Zr3Si3N8 (Pm, #6) by PBE => mean distance d_avg of the 4 nearest atoms from the Zr site 2.057 Å
ZrSi2Ge3 (Cm, #8) by PBEsol => mean distance d_avg of the 4 nearest atoms from the Zr site 2.749 Å
Zr4SSe7 (C2, #5) by r2SCAN => mean distance d_avg of the 4 nearest atoms from the Zr site 2.523 Å